First-principles data

RuCl4 adsorbed on Ru/Si-terminated CsCl-type RuSi(110) precovered with 12.3 H per nm², 0.97 nm² cell; r2SCAN+rVV10//rev-vdW-DF2 (remark: the same calculation in rev-vdW-DF2 missed its lab check on clean surfaces; the surface itself rearranges; the layer rearranges into a higher form than its reference, and a lower one may exist; may be bound too weakly, as this method favours another spin); adsorption energy (negative if bound) -2.14 eV; change in adsorption energy from the clean surface (positive if weaker) 2.46 eV